the reaction MoO(NH)Cl* → MoO(HCl)N* on Mo/N-terminated β-Mo2N(001)
functional: harmonic transition-state theory on optB88-vdW//rev-vdW-DF2
remark: the same calculation in rev-vdW-DF2 missed its lab check on barriers
log10 of the forward rate constant in s⁻¹ (200 °C): -11.9
log10 of the forward rate constant in s⁻¹ (300 °C): -7.3
log10 of the forward rate constant in s⁻¹ (400 °C): -4.1
log10 of the backward rate constant in s⁻¹ (300 °C): 8.7

dissociative electron capture by gaseous TaH2F3 to give TaH2F2⁻ and atomic fluorine
functional: PBE0-D3(BJ)//ωB97X-D3(BJ)
remark: not checked against measurements; a ground state's spin is unsure
thermochemical threshold energy at 0 K: 5.08 eV

beta-Si3N4 (0001) with 6.0 OH and 6.0 NH groups per nm², tetrakis(dimethylamido)molybdenum adsorbed, 1.50 nm² periodic slab model
functional: r2SCAN+rVV10
remark: the slab has a lower form
shortest distance from the molecule's N to the surface's H: 1.56 Å
elongation of the molecule's most stretched Mo-N bond on adsorption: 4 %
net Bader charge of the adsorbed molecule: 0.12 e

loss of one F atom from adsorbed Al(C2H5)F to the surface, forming Al(C2H5)* and F*, on Al-terminated Al3Ti(110)
functional: rev-vdW-DF2
Al-F distance in the transition state (breaking bond): 2.69 Å
magnitude of the transition state's imaginary frequency (rigid slab): 90 cm-1
net Bader charge on the adsorbate in the transition state: -0.95 e
zero-point correction to the forward barrier: -0.01 eV

Si(100)-(2×1) with one OH and one H coadsorbed on each dimer in a non-alternating arrangement along the row, C atom (in C6H10; bonded to 2 C, and to Si of the surface; one of 2 alike) of reacted 3-hexyne (inserted into a surface Si-Si bond), adsorbate coverage of 0.85 per nm²
functional: HSE06 ΔSCF on r2SCAN+rVV10 geometries
remark: other products may be lower
core-level C 1s binding energy (from the vacuum level of the adsorbate-free surface, calibrated to one measured line): 288.28 eV

interstitial C at the coincidence interface of RuAl(110) with Ti(0001), one solute atom per 1.26 nm², matched at 10:18 surface cells, rotated by 5.3°, Ti strained by -2.2% and -4.2%
functional: RPBE
remark: the same calculation in r2SCAN missed its lab check; an idealized interface, with no sites tried inside the Ti; a lower, rearranged form isn't counted; the conductor would break within itself first
Rice-Wang change in the work of separation per solute atom (negative if embrittling) (solute on the Ti fracture surface): 0.02 eV

the aqueous cleavage of the Si-Si bond of SiH2(OH)-Si(GeH3)3 (a cluster model of SiGe) by HF, 3 further explicit waters, etchant at 1 mol/L, an alternative to the lowest path found, associative path
functional: ωB97M-V/C-PCM//B3LYP-D4
remark: this method missed its lab check
Gibbs energy barrier at 25 °C (largest rise from the reactants or any minimum reached first): 76.0 kJ/mol

monoclinic hafnium oxide [P21/c], Nb dopant on a Hf site complexed with a H interstitial, C1-symmetric defect with net charge +1
functional: RPBE at r2SCAN's lattice
bond length H-O (at the defect): 0.987 Å
distance H···O (to the nearest acceptor that the defect's H faces): 1.914 Å

Pt(CH3)2 + CH3OH → PtH(CH3O)(CH3)2 (gas phase, oxidative addition)
functional: ωB97X-D3(BJ)
activation entropy at 298 K and 1 bar (from separated reactants, singlet path): -158.6 J/(mol K)
zero-point contribution to the activation enthalpy (from separated reactants, singlet path): -5.0 kJ/mol

the aqueous equilibrium [MoCl(OH)3(H2O)2] ⇌ [MoCl(OH)4(H2O)]⁻ + H⁺
functional: LC-ωPBE-D3(BJ)/SMD//B3LYP-D4 with no outer waters and a literature proton hydration energy
remark: the same calculation in ωB97M-V/SMD missed its lab check; the method's mean absolute error on like measurements is 4.1 log units
pKa at 25 °C: 8.0

layer of Br adatoms on the (100) surface of TiN with mixed N-Ti termination, periodic surface cell of 1.07 square nanometres
functional: RPBE//rev-vdW-DF2
remark: not checked against measurements
mean formation energy per adsorbate (0.9 per nm², against Br2(g)): -1.99 eV
mean formation energy per adsorbate (1.9 per nm², against Br2(g)): -1.87 eV
mean formation energy per adsorbate (2.8 per nm², against Br2(g)): -1.79 eV
mean formation energy per adsorbate (3.7 per nm², against Br2(g)): -1.70 eV
mean formation energy per adsorbate (5.6 per nm², against Br2(g)): -1.53 eV
mean formation energy per adsorbate (6.5 per nm², against Br2(g)): -1.40 eV

ZrSe2/In2S3 heterobilayer with polar α-In2Se3-type In2S3, (1×1)/(1×1) cell, lattice mismatch taken up by the polar layer, its dipole and fourfold-coordinated side facing ZrSe2
functional: r2SCAN+rVV10
remark: not checked against measurements
interlayer binding energy: 16.56 meV/Å²
interlayer spacing between the facing atomic planes: 3.050 Å
electron transfer from the polar layer to ZrSe2: 0.05 ×10¹² cm⁻²